First-principles data

compound; case; theory; minimum adsorbate–surface O–Mo distance [Å]; C–H bond length in the adsorbate [Å]; C–O bond length in the adsorbate [Å]
CH3O adsorbed on I-precovered Mo(321) with 6.3 I atoms per nm²; slab area 1.11 × 10⁻¹⁴ cm² per cell; rev-vdW-DF2; 2.05; 1.10; 1.43